Simulation summary

Ga2Ge2TeS in P2/m; TASK; harmonic mean of the directional hole effective masses: 0.249 m_0
RbNa2Bi in Pmmn; DFT-r2SCAN (remark: doubtful: the gap is so narrow that the bands may be inverted); harmonic mean of the directional hole effective masses: 0.157 m_0
spinel Mg2GeO4; vdW-DF-C09; harmonic mean of the directional hole effective masses: 0.875 m_0
Sr2CaO3 in P-3m1; DFT-PBEsol; harmonic mean of the directional hole effective masses: 0.820 m_0; Voigt–Reuss–Hill shear modulus: 63.48 GPa; Hill Young's modulus E_H: 157.1 GPa; c11: 179.5 GPa; c12: 57.94 GPa
Ga4TaNb3O16 in C2; DFT-PBEsol (remark: doubtful); harmonic mean of the directional hole effective masses: 2.091 m_0
Al2SiO5 in Cmcm; optB86b-vdW; harmonic mean of the directional hole effective masses: 2.147 m_0
InGa3TeSe3 in Cm; r2SCAN+D4; harmonic mean of the directional hole effective masses: 0.305 m_0
KAlS2 in C2/c; MVS (remark: doubtful); harmonic mean of the directional hole effective masses: 2.398 m_0
BeZn2CdSeTe3 in Cm; HISS; harmonic mean of the directional hole effective masses: 0.365 m_0; Voigt–Reuss–Hill shear modulus: 25.73 GPa; Hill Young's modulus E_H: 66.50 GPa; highest Γ-point phonon frequency of the simulation cell: 443.6 cm-1; enthalpy of mixing ΔH_mix from the Cm end members BeZn3SeTe3 and BeCd3SeTe3: 11.72 meV atom⁻¹; ν (Hill average): 0.292
Bi6Se4S2Te3 in P-1; HSE06+D3; harmonic mean of the directional hole effective masses: 0.659 m_0
TlNbOBr4 in C2, ultrathin sheet, 2-layer stack; optB88-vdW; harmonic mean of the directional hole effective masses: 0.545 m_0
Ga4SiGeTe2 in I-4; DFT-r2SCAN; harmonic mean of the directional hole effective masses: 0.134 m_0; Voigt–Reuss–Hill shear modulus: 34.40 GPa; Hill Young's modulus E_H: 85.43 GPa; enthalpy of mixing ΔH_mix from the I-42d end members Ga2GeTe and Ga2SiTe: 0.450 meV atom⁻¹; ν (Hill average): 0.242; isotropic aggregate V_P: 4.478 km s⁻¹